Calculated properties

Within optPBE-vdW, a Bi atom occupying a Ge lattice site (4-fold site) in Ba2AuIn4Ge3 (C222) (1 in 9) is found to have a density of states within about 0.4 eV of the Fermi level of 0.407 states/eV per atom.
ordered Hf0.125Ti0.875N (C2/m) was studied in PBEsol, where its density of states within about 0.4 eV of the Fermi level equals 0.410 states/eV per atom.
Zn substituting for Ni (12-fold site) in LaZrNi8B2 (P6/mmm) (1 in 24) was studied in PBEsol, where its density of states within about 0.4 eV of the Fermi level equals 0.622 states/eV per atom.
CoNi2Sn4 (R-3m) was studied in r2SCAN, where its density of states within about 0.4 eV of the Fermi level equals 0.528 states/eV per atom.
Within HSE06, BaAuP (P-3m1) is found to have a density of states within about 0.4 eV of the Fermi level of 0.079 states/eV per atom.
A Li atom occupying an Ag lattice site in YbAg2Si2 (I4/mmm) (1 in 10) was studied in r2SCAN (remark: doubtful: the average over energy may be far from the value at the Fermi level itself, and can even change the other way), where its density of states within about 0.4 eV of the Fermi level equals 2.385 states/eV per atom.
ZrTi2TaGe2 (P4mm) was studied in BEEF-vdW, where its density of states within about 0.4 eV of the Fermi level equals 0.715 states/eV per atom.
A Bi atom occupying a Sn lattice site in L21 MnCo2Sn (1 in 8) was studied in r2SCAN+rVV10, where its density of states within about 0.4 eV of the Fermi level equals 0.479 states/eV per atom, its spin polarisation near the Fermi level equals 9.44 % and its largest spin moment on one atom equals 3.481 μB.
Within HSE06+D3(BJ), an As atom occupying a S lattice site (site 3 of 4) in TaSn3S8 (C2/m) (1 in 24) is found to have a density of states within about 0.4 eV of the Fermi level of 0.122 states/eV per atom.
Neutral Ta on the W site (site 1 of 4) in Ta2W4Mo (Cm) (28-atom cell) was studied in HSE06, where its density of states within about 0.4 eV of the Fermi level equals 0.387 states/eV per atom.
V2CuGa (P21/m) was studied in HSE12s (remark: doubtful), where its density of states within about 0.4 eV of the Fermi level equals 0.384 states/eV per atom.
A neutral Si-on-Ge antisite (next to 2 Ge and 2 Si) in Ge4SiC (I-4m2) (30-atom cell) was studied in MVS, where its density of states within about 0.4 eV of the Fermi level equals 0.033 states/eV per atom.
Within r2SCAN, a P atom occupying a Ge lattice site (site 3 of 5) in Ge5Si2C (Pm) (1 in 20) is found to have a density of states within about 0.4 eV of the Fermi level of 0.115 states/eV per atom.
WGe2 (I4/mmm) was studied in PBEsol, where its density of states within about 0.4 eV of the Fermi level equals 0.272 states/eV per atom.
Ba2LaCo2TaO8 (P4/mmm) was studied in vdW-DF2, where its density of states within about 0.4 eV of the Fermi level equals 0.421 states/eV per atom, its spin polarisation near the Fermi level equals -60.17 % and its largest spin moment on one atom equals 1.742 μB.
Within OFR2, Cu3SbTe4 (I-42m) is found to have a density of states within about 0.4 eV of the Fermi level of 0.400 states/eV per atom.